When an O vacancy with 2 N in place of 2 O beside it near the interface of amorphous HfO2 on amorphous In3GaZn2O8 (0.1 Å into the amorphous HfO2 from interface 1) is calculated with r²SCAN (remark: one site in one model; a metastable level in HSE06; the glass itself may hold the carrier; involves a charge at which two N have bonded as N2 or its anion; the defect moves or rebonds away from this site; an unsure charge correction; the same calculation in HSE06 missed its lab check), the +5/+4 CTL referenced to the VBM of amorphous In3GaZn2O8 is 0.23 eV.
When an O atom (bonded to 1 Ga and 3 Zn at 1.88 to 2.17 Å) in amorphous Ga-Zn oxide (Ga:Zn = 1:2) (defect-free, quenched sample 3) is calculated with LAK on r2SCAN geometries (remark: such values missed their lab check; a learned potential made the glass), the ¹⁷O C_Q is 4.52 MHz.
When CH3CH2CH2* → CH3CH2CH* + H* on Rh(100) is calculated with RPBE//rev-vdW-DF2 (remark: not checked against measurements), the reaction energy at infinite separation of the adsorbed species is -0.22 eV.
We ran optB88-vdW//rev-vdW-DF2 on the reaction Cu(acac)2* → Cu(acac)* + acac* on Al-terminated θ-CuAl2(001) precovered with 1.6 CH3CH(CH2)CH3 per nm² (1.83 nm² cell, acac: acetylacetonate) (remark: the same calculation in rev-vdW-DF2 missed its lab check on clean surfaces' barriers; the surface itself rearranges; a bond is so stretched that an adsorbate may be little more than its pieces; the layer rearranges into a lower form than its reference; an adsorbed state may be short-lived; it may split as it lands; counts from the reactant's rearranged layer) and found that its activation energy from the adsorbed reactant is 0.04 eV.
When Mn replacing Al at the coincident-site interface formed by Al-terminated θ-CuAl2(001) and O-terminated α-quartz SiO2(0001) (substituting for Al 3.2 Å from the interface plane, one solute atom per 1.08 nm², matched at 3:5 surface cells, rotated by 15°, SiO2 strained by 3.5% and -0.4%) is calculated with r²SCAN (remark: not checked against measurements; an idealized interface, with no sites tried inside the SiO2; the partner has distorted), the segregation energy E_seg (zero: solute substituting in bulk CuAl2, negative: bound) is -0.11 eV.
We ran r2SCAN with semicore states on an O atom (bonded to 1 In, 2 Ga and 1 Zn at 1.87 to 2.57 Å) in amorphous multicomponent oxide with In, Ga and Zn cations in a mole ratio of 2:1:3 (defect-free, quenched sample 6) (remark: such values missed their lab check; a learned potential made the glass) and found that its ¹⁷O C_Q is 3.26 MHz.
When As_Al in alpha-aluminum(III) oxide (net spin 1 μB at charge -1 and 0 μB at charge -2) is calculated with DD-r2SCAN (remark: such values missed their lab check), the Eem^vert (e⁻ capture, initial q = -1) is 1.12 eV, the vertical photoionisation energy for electron release from charge state -2 is 4.49 eV, the Eem for hole capture at q = -2 (vertical, if radiative) is 5.66 eV and the vertical excitation energy from the VBM to the defect level, initial charge state -1 is 9.03 eV.
When substitutional Ag at the Cu site of the coincident-site heterointerface between Al-terminated θ-phase CuAl2(001) and a two-layer graphene stack (one solute atom per 1.08 nm², matched at 3:20 surface cells, rotated by 15°, graphene strained by 3.5% and -0.4%) is calculated with rev-vdW-DF2 (remark: the same calculation in r2SCAN missed its lab check; an idealized interface, with no sites tried inside the graphene), the Δ(2γ_int) per solute atom in the Rice-Wang model, solute on the CuAl2 fracture surface (negative = embrittling) is 0.04 eV.
When a missing nitrogen atom with 2 added hydrogen atoms near the Si(001)/Si3N4 interface (3.7 Å into the amorphous Si3N4 from interface 1) is calculated with r²SCAN (remark: one site in one model; not checked against measurements), the binding energy of 2 H relative to free atoms (positive = bound), in charge state 0 before and after is 4.22 eV.
We ran rev-vdW-DF2//r2SCAN+rVV10 on the reaction SiH2(g) → SiH2* (addition to dangling bonds; the Si atom bridges the two sites) at two neighbouring top atoms (bare C and bare C) on otherwise H-terminated diamond (111) surface (0.88 nm² cell) (remark: r2SCAN+rVV10 missed its lab check on barriers; a lower path may exist; a spin crossing wasn't calculated; a structure isn't fully relaxed; its electronic state is in doubt) and found that its ETS − E(separated reactants) is -2.74 eV.
When an O atom (bonded to 3 In and 1 Ga; 3.83 Å from the defect) at an O vacancy holding two H (charge 0; as two H on metals; the missing O was bonded to 1 In and 2 Zn; nearest metals Zn at 2.0 Å, In at 2.0 Å, Zn at 2.3 Å, In at 3.2 Å and Ga at 3.5 Å) in amorphous In-Ga-Zn oxide (In:Ga:Zn = 3:1:2) is calculated with HSE06 on r2SCAN geometries (remark: such values missed their lab check; a learned potential made the glass; the sign means little, as η is near 1), the ¹⁷O C_Q is -2.92 MHz.
When the product complex of the gas-phase protolysis Ru(CH3)Cp(CO)2 + CH3OH → Ru(CH3O)(CH3)(CO)2 + CpH (singlet) is calculated with ωB97M-V//ωB97X-D3(BJ) (remark: not checked against measurements), the ΔH_298 with respect to the isolated reactants is 115.3 kJ mol⁻¹.